compound & symmetry & theory & result \\
\hline
AgCu intermetallic & P4/mmm & PBEsol & lowest q = 0 optical phonon frequency ν_opt (minus sign if imaginary) 150.8 cm⁻¹ \\
Al₄SnSiSe₂ & I4̄ & r2SCAN & reciprocal of the direction-averaged inverse hole effective mass 0.493 m_e; maximum zone-centre phonon frequency ω_max of the modelled cell 432.5 cm⁻¹; ΔE_mix vs. I4̄2d Al₂SiSe and I4̄2d Al₂SnSe 11.78 meV per atom \\